Calculated properties

We ran LDA on TaPd (P4/nmm) (+3% biaxial strain in the (001) plane, other dimensions held) and found that its electronic density of states near the Fermi level (within about 0.2 eV) is 0.617 states/eV per atom and its average band velocity magnitude at EF is 4.148 10⁵ m/s.